DFT results

| crystal | symmetry | case | method | remark | result |
|---|---|---|---|---|---|
| CCHCC* → CCCC* + H* on Al/Ru-terminated RuAl(110) | - | - | harmonic transition-state theory on optB88-vdW//rev-vdW-DF2 | the same calculation in rev-vdW-DF2 missed its lab check on barriers | log10 of the forward rate coefficient in s⁻¹ at 200 °C 2.0; log10 of the forward rate coefficient in s⁻¹ at 300 °C 3.9; log10 of the forward rate coefficient in s⁻¹ at 400 °C 5.3; log10 of the backward rate constant in site⁻¹ s⁻¹ at 300 °C and unit coverages 5.0 |
| reaction CH$_{3}$OH* → CH$_{3}$O* + H* on Ru(10$\bar{1}$5) precovered with 2.2 TMM per nm² | - | 1.35 nm² cell, tmm: trimethylenemethane | harmonic transition-state theory on RPBE//rev-vdW-DF2 | the layer has a lower arrangement that the search missed; counts from the reactant's rearranged layer; the top may be too high, as its layer is in a higher form than the reactant's; the search may have missed a lower arrangement of the layer; any barrier to entering the layer is left out | log₁₀ of the reaction probability per gas-surface collision at 300 °C, without blocking by the layer -4.1 |
| gaseous BH2(NiPr2) | - | name: (diisopropylamino)borane | ωB97X-D3(BJ) | - | B(center)–H(ligand) distance 1.201 Å; B–N distance 1.387 Å; bond angle ∠(H–B–H) 121 °; smallest H–B–N bond angle 119 °; θ$_{max}$(H–B–N) 120 ° |
| porous OSG (SiCOH) with CH3/Si = 2/3 (Si$_{27}$C$_{18}$O$_{45}$H$_{54}$ cell) | - | reaction Si-CH3 + H2S → Si-SH + CH4 of one molecule with one Si-CH3 bond, at one 1.84 Å Si–C linkage selected for a low-energy saddle point, target Si bonded to 3 O and 1 C, leaving C to 3 H and 1 Si, with Si–C–X angles of 111°, 111° and 111° | r²SCAN on r²SCAN+rVV10 geometries | the same calculation in r2SCAN+rVV10 missed its lab check on reaction energies; the glass is a bond-switching model | reaction energy E$_{rxn}$ (w.r.t. the isolated molecule and bare glass, by-product outgassed, negative if downhill) -0.66 eV |
| GaP | F-43m | In on Ga's site at the P core of the 30° Shockley partial, Burgers vector 1/6⟨112⟩, line along ⟨110⟩, glide plane (111), core structure: glide set, with its core atoms paired along the line, one defect per 15.4 Å of line | DFT-r2SCAN | - | shortest bond length of In at the dislocation core in the 0 charge state 2.49 Å; Löwdin charge on In at the dislocation core in charge state 0 0.33 e; distance from the dislocation core center to the most stable site, q = 0 3.3 Å; percentage excess in Voronoi volume, in the pristine core, at its preferred site in charge state 0 5.7 % |
| amorphous In-Ga mixed oxide with a molar In-to-Ga ratio of 1:2 | - | O atom (bonded to 1 In and 2 Ga; 2.53 Å from the defect) at an O vacancy holding one H (charge +1; as H on metal; the missing O was bonded to 3 Ga; nearest metals Ga at 1.6 Å, Ga at 2.8 Å, Ga at 2.9 Å, In at 3.1 Å and Ga at 3.5 Å) | DFT-r2SCAN | such values missed their lab check; a learned potential made the glass | ¹⁷O quadrupolar coupling constant C_Q 4.90 MHz; η$_{Q}$ 0.50 |
| ZrSiO4 | I41/amd | La on Zr's site next to Y on Zr's site, charge 0, spin 1, about C1 symmetry, nucleus: Si with 4 O at 1.60 to 1.62 Å, 6.5 Å from the atom with the most spin | r²SCAN on HSE06 geometries | the defect's images may have set the spin's place; the isotropic part lacks core polarization | Fermi-contact hyperfine coupling a for silicon-29 12.9 MHz; axial spin-dipolar term b of the ²⁹Si A-tensor (A∥ = a$_{iso}$ + 2b) -0.02 MHz |
| clean h-La$_{2}$O$_{3}$(0001) surface | - | ordered monolayer of the carboxylic acid C7H6O2 (R-COOH → RCOO* + H*, R = phenyl, H* on a surface anion) | rev-vdW-DF2 | not checked against measurements; a small difference, which magnifies errors; at one density or more, includes a rearrangement of the surface | ΔE per added molecule (2.99 → 3.74 molecules/nm², ΔE < 0 favorable) -2.0 eV; ΔE per added molecule (3.74 → 4.99 molecules/nm², ΔE < 0 favorable) -2.3 eV |
| a shorted capacitor of polar (Pca21) ZrO2 (001) between Ti-ended TiN(111) electrodes | - | 8 cation planes thick, rock-salt TiN strained to fit the film, abrupt single-domain model, polarization counted from cubic fluorite, with 1/2 O removed and 1/2 N added for each outermost cation at its top interface, polarized toward the top interface | RPBE on r²SCAN+rVV10 geometries | not checked against measurements; a band edge is near the Fermi level in r2SCAN+rVV10, so carriers may spill into the film | E$_{⊥}$ in the film (normal to the film plane, negative if opposing P) -3.3 MV/cm |
| β-Ga$_{2}$O$_{3}$(010) fluorinated with 2.9 terminal F and 8.7 bridging F per nm² | - | Cl atom (bonded to 2 Ga of the surface) of reacted HfCl4 (split into Cl3Hf (on F and Ga) and Cl (on Ga)), surface concentration Γ = 0.73 nm⁻² | HSE06 ΔSCF on r²SCAN+rVV10 geometries | its lab check passed, but had no case like this; the surface is metastable, as it has a lower form; other products may be lower | Cl 2p3/2 binding energy (referenced to the vacuum level of the adsorbate-free surface, calibrated to one measured line) 206.02 eV |
| tetragonal MoSi$_{2}$(110) surface (Mo/Si-terminated) containing one Hf-on-Mo point defect 0.1 Å deep | - | - | RPBE on rescaled rev-vdW-DF2 geometries | the same calculation in rev-vdW-DF2 missed its lab check on pure metals | energy to replace one molybdenum atom with hafnium using the elemental solids as reservoirs -0.15 eV; segregation energy relative to the equivalent site 4.6 Å below the surface (negative if this site is favored) -1.21 eV |
| cubic Y$_{2}$O$_{3}$ | Ia$\bar{3}$ | vacancy–H defect pair ($\mathrm{V_{O}}$–$\mathrm{H_{i}}$), q = -1, point group C1 | RPBE at r²SCAN's lattice | - | mean separation of the defect's hydrogen atom from 4 neighbouring yttrium atoms 2.299 Å |